rev-vdW-DF2//r²SCAN+rVV10 gives SiMe3Cl adsorbed on Ge(100)-(2×1), with one SH and one H on each dimer, and every SH on the same side of the row (intact molecule, surface coverage 0.78 nm^-2) (remark: not checked against measurements) an adsorption energy (negative if bound) of -0.36 eV.

rev-vdW-DF2 predicts that HCHO(ads) → CH2(ads) + O(ads) on Mo(110) at a CH2CHCHCH2 precoverage of 1.8 nm⁻² (1.12 nm² of surface per periodic cell) (remark: this method missed its lab check on clean surfaces' barriers; the layer has a lower arrangement that the search missed) has an activation barrier from the adsorbed reactant of 0.45 eV, a reverse activation barrier from the separately adsorbed products of 2.04 eV and an energy of the transition state less that on the clean surface, both relative to the gas of 0.00 eV.

r2SCAN gives a single interstitial Y atom in a-Ta3N5 (charge state +3, averaged over cells) (remark: a learned potential made the glass) a Bader charge of Y (at the transition state of migration) of 2.06 e, a net spin moment (at the transition state of migration) of 0.0 μB, a distance from Y to its nearest atom (at the transition state of migration) of 2.16 Å and a strain energy of the glass (at the transition state of migration) of 5.62 eV.

ωB97M-V/SMD//B3LYP-D4 with 12 explicit outer waters gives [Ga(H2O)6]3+ + C5H8NO2- = [Ga(C5H8NO2)(H2O)4]2+ + 2 H2O (aqueous) (ligand, in any protonation state: L-prolinate) (remark: this method missed its lab check; the method's mean absolute error on like measurements is 2.5 log units) a log10 of the binding constant at 25 °C of 11.8 and a standard Gibbs energy of reaction at 25 °C of -67.1 kJ/mol.

r2SCAN gives Au on Zr's site in monoclinic ZrO2 in P21/c (net spin 1 μB at charge -2 and 0 μB at charge -3, in a metastable form at charge -2) (remark: it has rearranged away from the named sites; one vibration describes it poorly; such barriers missed their lab check, and real ones can be far lower) a classical capture barrier from the configuration-coordinate curves (electron capture at charge -2) of 0.12 eV and a Marcus capture barrier (electron capture at charge -2) of 0.04 eV.

optB86b-vdW predicts that a bilayer of WSiGeN4 (N-Si-N-W-N-Ge-N from the bottom) sliding from AbBcBbA BcCaCcB to AbBcBbA CaAbAaC stacking (site letters run upward through the stack, cations lowercase and anions uppercase) (remark: not checked against measurements) has a lattice constant (fixed at the lone layer's) of 2.957 Å, a change in the electrostatic potential step (vacuum above minus below) of -254.2 mV, a switchable 2D polarization (half the magnitude of the change in the vertical dipole per area) of 1.126 pC/m and a peak interlayer shear stress (out of AbBcBbA CaAbAaC stacking) of 605 MPa.

PBEsol on HSE06 geometries gives the Li-Sr pair (Li_i–Sr_Hf) in monoclinic HfO2 (charge state 0, total spin 1/2, approximate point group C1) (remark: this charge is never the stable one) a net spin on all the Hf atoms of -0.02 electrons, a net spin on all the Li atoms of 0.00 electrons, a net spin on all the O atoms of 1.01 electrons and a net spin on all the Sr atoms of 0.01 electrons.

rev-vdW-DF2 on r²SCAN+rVV10 geometries gives one triplet O2 molecule in amorphous TiSi2O6 (remark: not checked against measurements; a learned potential made the glass; the search can miss sites where the gas takes an electron or reacts) a solution energy at the lowest site (from the free gas, negative if bound, median over 5 cells) of -0.27 eV.

HSE06-D3(BJ)//r²SCAN+rVV10 predicts that the etch reaction PbF2(s) + 2 HI(g) → PbI2(g) + 2 HF(g) of bulk PbF2 in Fm-3m (remark: only r2SCAN+rVV10 has a lab check's verdict) has an overall reaction energy per atom removed of 0.78 eV.

PBEsol on HSE06 geometries predicts that Si on Al's site next to Ti on Al's site in wurtzite AlN in P63mc (charge 0, spin 1, about C1 symmetry, nucleus: N with 3 Al at 1.84 to 1.85 Å and 1 Ti at 2.18 Å, 2.18 Å from the atom with the most spin) has an isotropic ¹⁴N hyperfine coupling a of -2.53 MHz, an axial ¹⁴N hyperfine coupling b (A∥ = a + 2b) of 0.30 MHz, a quadrupole coupling eQVzz/h of ¹⁴N of -0.12 MHz and a net spin on the atom (in its Voronoi cell) of 0.044 electrons.

HSE06 on r²SCAN+rVV10 geometries predicts that the P21/c monoclinic phase of Hf0.5Zr0.5O2 with Sr dopants on 6.25% of cation sites and Ta co-dopants on 12.5% (fully relaxed, single Hf13Zr13Ta4Sr2O64 SQS) (remark: not checked against measurements) has an energy relative to the polar Pca21 phase of -72.2 meV per formula unit.

LAK on r²SCAN+rVV10 geometries predicts that 2H-MoS2 (P63/mmc) doped on the S site to F/(F + S) = 6.25% (2.3×10²¹ cm⁻³) (bulk van der Waals crystal, ordered neutral dopants, lattice fixed at undoped-host r2SCAN+rVV10 values, m (Cs) site, without spin-orbit coupling) (remark: not checked against measurements; another form is close in energy, and other methods may prefer it) has a shift of the valence band edge on doping (aligned at the host's cores) of -0.048 eV, a spectral weight kept by the valence band edge of 95 %, a share of the valence band edge on F of 0.6 %, a spin splitting of the valence band edge (minority minus majority) of 0.047 eV, a shift of the conduction band edge on doping (aligned at the host's cores) of 0.000 eV and a spectral weight kept by the conduction band edge of 84 %.

r²SCAN with semicore states predicts that an O atom (bonded to 2 In and 1 Ga at 1.87 to 2.19 Å) in amorphous In-Ga-O with In:Ga = 2:1 (quenched structure 5, no defects) (remark: such values missed their lab check; a learned potential made the glass) has a quadrupole coupling C_Q of ¹⁷O of 4.45 MHz.

r2SCAN predicts that diamond (space group Fd-3m) doped with 3.12 at.% substitutional nitrogen on carbon sites (5.5×10²¹ atoms/cm³) (neutral impurities periodically arranged on sites of 3m symmetry, cell dimensions from r2SCAN for the undoped crystal) has a mean linear lattice strain if the cell were freed of 0.287 % and a linear lattice strain per dopant density of 0.52 Å³.

transition-state theory on r²SCAN+rVV10 predicts that the reaction O-Ni(iPr-amd)* + H2S → O-Ni(SH)* + HiPr-amd (co-reactant's ligand exchange; following O-H* + Ni(iPr-amd)2 → O-Ni(iPr-amd)* + HiPr-amd; the grafted Ni is bonded to one O and one OH of the surface; iPr-amd = N,N'-diisopropylacetamidinato) on α-cristobalite SiO2(101) with 4.9 single silanols per nm² (1.63 nm² cell) (remark: this method missed its lab check on barriers; a lower path may exist; a spin crossing wasn't calculated; the products lie above the transition state; the reference surface isn't in its lowest form; the reference surface relaxed to a lower form) has a log10 of the rate constant of crossing the barrier in s⁻¹ (from the adsorbed state, 300 °C) of 5.6 and a log10 of the rate constant of crossing the barrier in s⁻¹ (from the adsorbed state, 400 °C) of 6.6.

PBEsol on HSE06 geometries predicts that a Zn interstitial defect in zinc-blende SiGe (quasi-T_d defect in the ordered alloy, charge q = +1, spin state S = 1/2) (remark: another electronic state than HSE06's; not a gapped ground state in this method) has a net spin on all the Ge atoms of 0.51 electrons, a net spin on all the Si atoms of 0.50 electrons and a net spin on all the Zn atoms of 0.00 electrons.

LAK on r²SCAN geometries predicts that a Ga atom (bonded to 4 O; 3.81 Å from the defect) at an O vacancy holding one H (charge -1; as H on metal; the missing O was bonded to 1 In, 1 Ga and 2 Zn; nearest metals In at 1.7 Å, Zn at 2.1 Å, Zn at 2.2 Å, Ga at 2.6 Å and Ga at 3.5 Å) in In-Ga-Zn oxide (amorphous, 1:1:2 metal atomic ratio) (remark: such values missed their lab check; a learned potential made the glass; metals trap two of the electrons, and in HSE06 such forms are almost never as stable as charge +1) has a quadrupole coupling C_Q of ⁷¹Ga of 8.8 MHz.

LAK on r²SCAN geometries gives an O atom (bonded to 4 Ga at 1.88 to 2.21 Å) in amorphous Ga-Zn-O with Ga:Zn = 5:1 (quenched structure 5, no defects) (remark: such values missed their lab check; a learned potential made the glass) a quadrupole coupling C_Q of ¹⁷O of 2.72 MHz.

r²SCAN ΔSCF on r²SCAN+rVV10 geometries gives an O atom (bonded to H and C; donating an H bond to O) of intact adsorbed acetylacetone (enol) on clean (110)-oriented In0.5Ga0.5As surface (surface concentration Γ = 0.69 nm⁻²) (remark: not checked against measurements; the alloy is an ordered stand-in; less sure, as electrons probably drifted into a level that the hole pulls down) a core-level O 1s binding-energy shift (relative to O bonded to H and C in gaseous Hacac) of -0.15 eV and a final-state (screening) part of the O 1s shift (relative to O bonded to H and C in gaseous Hacac) of -1.90 eV.

r²SCAN with semicore states predicts that an O atom (bonded to 2 In and 1 Zn at 1.94 to 2.09 Å) in amorphous In-Zn-O with In:Zn = 2:1 (quenched structure 5, no defects) (remark: such values missed their lab check; a learned potential made the glass; the sign means little, as η is near 1) has a quadrupole coupling C_Q of ¹⁷O of 4.26 MHz.

r²SCAN-D4/SMD//B3LYP-D4 predicts that the breaking of the Sn-O bond in a cluster model of SnO, Sn(OH)-OSnOH, on reaction with HCl in the aqueous phase (3 more waters included explicitly, 1 mol dm⁻³ etchant with its components already associated, metal first takes up the new ligand) (remark: this method missed its lab check; includes the metal's uptake of water; the metal may hold too few waters; forms with a further bridge, which can be much lower, were left out) has a Gibbs energy of the reactant complex relative to the separated reactants (25 °C) of -122.7 kJ/mol, a Gibbs energy of the first transition state relative to the separated reactants (Sn-Cl forms, Sn-O breaks and H transfer, 25 °C) of -120.5 kJ/mol, a Gibbs energy of the intermediate relative to the separated reactants (with the bond whole and a new group other than water on the metal, 25 °C) of -127.1 kJ/mol and a Gibbs energy of the product complex relative to the separated reactants (25 °C) of -116.7 kJ/mol.

DD-PBE0 on HSE06 geometries predicts that the N-B pair (N_B–B_N) in h-BN in P63/mmc, hexagonal (at the measured lattice, charge -1, spin 1/2, about C1 symmetry, nucleus: N with 2 B at 1.38 to 1.45 Å and 1 N at 1.42 Å, part of the defect, 2.61 Å from the atom with the most spin) (remark: this charge is never the stable one) has an isotropic ¹⁴N hyperfine coupling a of 0.20 MHz, an axial ¹⁴N hyperfine coupling b (A∥ = a + 2b) of 2.27 MHz, a quadrupole coupling eQVzz/h of ¹⁴N of 5.52 MHz and a net spin on the atom (in its Voronoi cell) of 0.041 electrons.

B3LYP-D4/C-PCM gives the second transition state in the aqueous cleavage of the Si-N bond of Si(OSiH3)(NH2)2-NHSiH3 (a cluster model of silicon oxynitride) by HO2⁻ (keeping its O-O bond) (3 further explicit waters, etchant at 1 mol/L, associative path; at this point: H transfer) a Si-N distance (bond to the leaving group) of 1.964 Å and a magnitude of the imaginary frequency of 936 cm-1.

PBEsol on rescaled r²SCAN geometries predicts that a free-standing 1.94 nm thick (100) film of IrSi in Pnma, orthorhombic (slab of 21 atomic layers cleaved to leave Si 1.00 Å above the underlying Ir plane on each face) (remark: this method missed its lab check on elements' work functions) has a work function of 5.01 eV.

HSE06-D3(BJ)//r²SCAN+rVV10 predicts that the ligand transfer F* + Sn(acac)2 → acac* + SnF(acac), which hands acac to a top Hf atom (originally bonded to 6 F) on amorphous HfOF2 (1.39 nm² cell) (remark: not checked against measurements; one site of one small amorphous model) has an energy of the most strongly bound state found (relative to the separated reactants) of -3.03 eV and a reaction energy (from the most strongly bound state found to the separated products) of 2.14 eV.

HSE06 gives the N-Mg pair (N_O–Mg_Al) in α-Al2O3 (charge -1, spin 1/2, about C1 symmetry, nucleus: O with 4 Al at 1.85 to 1.97 Å, 2.66 Å from the atom with the most spin) a net p spin on the atom (in its PAW sphere) of 0.021 electrons.

HSE06 gives the P21/c monoclinic phase of Hf0.5Zr0.5O2 with Al dopants on 9.38% of cation sites and V co-dopants on 9.38% (fully relaxed, single Hf13Zr13Al3V3O64 SQS) (remark: not checked against measurements) a theoretical band gap (counting any defect levels) of 3.70 eV.

PBEsol ΔSCF on r²SCAN+rVV10 geometries gives an N atom (in H3N2; bonded to H and N, and to Ga of the surface; accepting an H bond from N) of the adsorbed product of the step NH2* + N2H4 → NHNH2* + NH3 on GaN(10-10) fully covered with Ga-NH2 and N-H groups (one NH2 per top Ga, one H per top N) (surface concentration Γ = 1.01 nm⁻²) (remark: not checked against measurements; the product may have lower forms) a core-level N 1s binding-energy shift (relative to N bonded to 2 H and N in gaseous N2H4) of -3.15 eV.

PBE0-D3(BJ)/SMD//B3LYP-D4 with 12 explicit outer waters predicts that the aqueous equilibrium [La(H2O)9]³⁺ + Br⁻ ⇌ [LaBr(H2O)7]²⁺ + 2 H2O (remark: the same calculation in ωB97M-V/SMD missed its lab check; the method's mean absolute error on like measurements is 3.3 log units; a species often fell apart among outer waters) has a log10 of the binding constant at 25 °C of -2.2.

rev-vdW-DF2 predicts that the band of the antisymmetric C-H stretch of CH3 bonded to three Ru (one mode per cell) at the reacting site after the step AlMe3 → AlMe2* + Me* on (2×2)-O/Ru(0001), 0.25 ML in hcp hollow sites (cell covering 1.0 square nanometres) (remark: such values missed their lab check in r2SCAN+rVV10; the product may have lower forms) has a harmonic wavenumber of 2969 cm-1.

HSE06 ΔSCF on r²SCAN+rVV10 geometries gives a surface N atom (bonded to H and 2 Si; level with the adsorbate-free surface's top heavy atom) beside reacted HCl (split into Cl (on Si) and H (on N)) on bare (10-10) face of beta-Si3N4 (surface concentration Γ = 0.76 nm⁻²) (remark: its lab check passed, but had no case like this; other products may be lower) a core-level N 1s binding energy (from the vacuum level of the adsorbate-free surface, calibrated to one measured line) of 403.43 eV and a core-level N 1s binding-energy shift (relative to the substrate's own line) of -0.16 eV.

optB86b-vdW on r²SCAN geometries predicts that diffusion of interstitial Ti in MoC in P-6m2, hexagonal (remark: not checked against measurements) has a migration barrier (within the (001) plane) of 2.02 eV, a migration barrier (in all three dimensions) of 2.70 eV, a solution energy at the highest saddle (against bulk Ti) of 8.97 eV, an energy of the true interstitial above the lowest form, where it takes a host atom's site of 0.00 eV and a migration barrier as a true interstitial, never resting on a host atom's site of 2.02 eV.